Simulation summary

1. monoclinic HfO$_2$, point defect Ta$_\text{i}$, net spin 1 μB at charge +2 and 0 μB at charge +1: HISS (remark: such barriers missed their lab check, and real ones can be far lower) classical capture barrier from the configuration-coordinate curves (electron capture at charge +2) 0.32 eV, Marcus capture barrier (electron capture at charge +2) 0.25 eV